Calculated properties

Task: estimate the PBE+D3(BJ) result for P replacing S (P_{S}) in WTaS2Se2 (P-6m2) (substitution level 1/8).
Answer: lattice parameter a 3.291 Å, c-axis length 12.28 Å, ⟨dNN⟩ (dopant site, 3-fold coordination) 2.447 Å and lattice volume change on a per-atom basis -0.640 %